At the LDA level, Ga₂SbTe₃Se [Cm, No. 8] (remark: doubtful: it includes the strain energy of another functional's geometry) shows a ΔE_mix vs. I4/m Ga₂SbSe₄ and I4/m Ga₂SbTe₄ of -0.884 meV per atom.